{"compound": "tetragonal LiGaCl4 (lithium tetrachlorogallate)", "space_group": "I-4", "method": "r2SCAN+SOC", "band gap Eg including spin-orbit coupling (r2SCAN) [eV]": 5.28}